Simulation summary

| compound | symmetry | case | theory | formation energy E_f [eV] |
|---|---|---|---|---|
| Ba2Pt3PdGe4 | P-4m2 | neutral Ba vacancy, 30 atoms per supercell, pure elements as reference | PET-OMat-S (machine-learned potential) | 3.00 |